First-principles data

[DFT (r2SCAN)] magnesium aluminium oxide (MgAl2O4) (space group Fd-3m, No. 227), spinel structure, in tension along [110], other stresses relaxed (remark: past the first instability in r2SCAN): lateral strain ε_lat parallel to [001] at 32.5% axial extension = -18.2 %, lateral strain ε_lat parallel to [001] at 35% axial extension = -18.7 %, lateral strain ε_lat parallel to [001] at 37.5% axial extension = -19.2 %, lateral strain ε_lat parallel to [001] at 40% axial extension = -19.5 %
[DFT (r2SCAN)] metallic silver (Ag) (space group Fm-3m, No. 225), in tension along [100], other stresses relaxed (remark: past the first instability in r2SCAN): lateral strain ε_lat parallel to [010] at 42.5% axial extension = -7.0 %
[DFT-PBEsol] cobalt metal (Co) (space group P63/mmc, No. 194), in tension along [10-10], other stresses relaxed (remark: past the first instability in PBEsol): transverse strain perpendicular to the loading direction and to [-12-10] at 12.5% tensile strain = -2.8 %, transverse strain perpendicular to the loading direction and to [-12-10] at 15% tensile strain = -3.6 %, transverse strain perpendicular to the loading direction and to [-12-10] at 17.5% tensile strain = -4.5 %, transverse strain perpendicular to the loading direction and to [-12-10] at 20% tensile strain = -5.4 %, transverse strain perpendicular to the loading direction and to [-12-10] at 22.5% tensile strain = -6.4 %, transverse strain perpendicular to the loading direction and to [-12-10] at 25% tensile strain = -7.4 %
[DFT (r2SCAN)] niobium(III) nitride (NbN) (space group Fm-3m, No. 225), in tension along [210], other stresses relaxed (remark: in r2SCAN the structure is unstable, or nearly so, even before it's strained): lateral strain ε_lat parallel to [001] at 6.9% axial extension = -1.0 %, lateral strain ε_lat parallel to [001] at 7.5% axial extension = -1.1 %
[DFT (r2SCAN)] tungsten monocarbide (WC) (space group P-6m2, No. 187), WC-type structure, in compression along [10-10], other stresses relaxed: ε_trans (⊥ load, ⊥ [-12-10]) at ε_axial = −0.8% = 0.1 %, ε_trans (⊥ load, ⊥ [-12-10]) at ε_axial = −2% = 0.2 %, ε_trans (⊥ load, ⊥ [-12-10]) at ε_axial = −4% = 0.5 %, ε_trans (⊥ load, ⊥ [-12-10]) at ε_axial = −6% = 0.6 %, ε_trans (⊥ load, ⊥ [-12-10]) at ε_axial = −8% = 0.8 %, ε_trans (⊥ load, ⊥ [-12-10]) at ε_axial = −10% = 0.9 %
[DFT (r2SCAN)] nickel disilicide (NiSi2) (space group Fm-3m, No. 225), fluorite-type structure, in tension along [100], other stresses relaxed (remark: past the first instability in r2SCAN): lateral strain ε_lat parallel to [010] at 40% axial extension = -9.3 %, lateral strain ε_lat parallel to [010] at 42.5% axial extension = -9.6 %, lateral strain ε_lat parallel to [010] at 45% axial extension = -9.9 %, lateral strain ε_lat parallel to [010] at 47.5% axial extension = -10.1 %, lateral strain ε_lat parallel to [010] at 50% axial extension = -10.3 %, lateral strain ε_lat parallel to [010] at 52.5% axial extension = -10.5 %
[DFT (r2SCAN)] zinc(II) sulfide (ZnS) (space group P63mc, No. 186), wurtzite structure, in tension along [10-10], other stresses relaxed: transverse strain perpendicular to the loading direction and to [-12-10] at 1% tensile strain = -0.2 %, transverse strain perpendicular to the loading direction and to [-12-10] at 2.5% tensile strain = -0.5 %, transverse strain perpendicular to the loading direction and to [-12-10] at 5% tensile strain = -1.0 %, transverse strain perpendicular to the loading direction and to [-12-10] at 7.5% tensile strain = -1.6 %, transverse strain perpendicular to the loading direction and to [-12-10] at 10% tensile strain = -2.2 %, transverse strain perpendicular to the loading direction and to [-12-10] at 12.5% tensile strain = -2.7 %
[DFT (r2SCAN)] platinum (Pt) (space group Fm-3m, No. 225), in tension along [111], other stresses relaxed (remark: a lower, probably false magnetic state was set aside; past the first instability in r2SCAN): transverse strain perpendicular to the loading direction and to [1-10] at 5% tensile strain = -1.7 %, transverse strain perpendicular to the loading direction and to [1-10] at 7.5% tensile strain = -2.3 %, transverse strain perpendicular to the loading direction and to [1-10] at 10% tensile strain = -2.8 %, transverse strain perpendicular to the loading direction and to [1-10] at 12.5% tensile strain = -3.2 %, transverse strain perpendicular to the loading direction and to [1-10] at 15% tensile strain = -3.6 %, transverse strain perpendicular to the loading direction and to [1-10] at 17.5% tensile strain = -3.9 %
[DFT (r2SCAN)] BAs (space group F-43m), under a constant hydrostatic pressure of 4 GPa, in tension along [100], other stresses relaxed, stress and strain counted from the hydrostatic state: lateral strain ε_lat parallel to [010] at 30% axial extension = -1.8 %, lateral strain ε_lat parallel to [010] at 32.5% axial extension = -2.1 %, lateral strain ε_lat parallel to [010] at 35% axial extension = -2.4 %, lateral strain ε_lat parallel to [010] at 37.5% axial extension = -3.1 %
[DFT (r2SCAN)] elemental tin (Sn) (space group I41/amd, No. 141), white-tin-type structure, in tension along [110], other stresses relaxed: lateral strain ε_lat parallel to [001] at 1% axial extension = -0.3 %, lateral strain ε_lat parallel to [001] at 2.5% axial extension = -0.7 %, lateral strain ε_lat parallel to [001] at 5% axial extension = -1.3 %, lateral strain ε_lat parallel to [001] at 7.5% axial extension = -1.8 %, lateral strain ε_lat parallel to [001] at 10% axial extension = -2.3 %, lateral strain ε_lat parallel to [001] at 12.5% axial extension = -2.7 %
[DFT (r2SCAN)] AlAs (space group F-43m), under a constant hydrostatic pressure of 8 GPa, in tension along [111], other stresses relaxed, stress and strain counted from the hydrostatic state: transverse strain perpendicular to the loading direction and to [1-10] at 15% tensile strain = -2.9 %, transverse strain perpendicular to the loading direction and to [1-10] at 17.5% tensile strain = -3.1 %, transverse strain perpendicular to the loading direction and to [1-10] at 20% tensile strain = -3.3 %, transverse strain perpendicular to the loading direction and to [1-10] at 22.5% tensile strain = -3.3 %, transverse strain perpendicular to the loading direction and to [1-10] at 25% tensile strain = -3.3 %
[DFT (r2SCAN)] ruthenium monoaluminide (RuAl) (space group Pm-3m, No. 221), in tension along [210], other stresses relaxed: lateral strain ε_lat parallel to [001] at 1% axial extension = -0.4 %, lateral strain ε_lat parallel to [001] at 2.5% axial extension = -0.9 %, lateral strain ε_lat parallel to [001] at 5% axial extension = -1.6 %, lateral strain ε_lat parallel to [001] at 7.5% axial extension = -2.3 %, lateral strain ε_lat parallel to [001] at 10% axial extension = -2.8 %, lateral strain ε_lat parallel to [001] at 12.5% axial extension = -3.3 %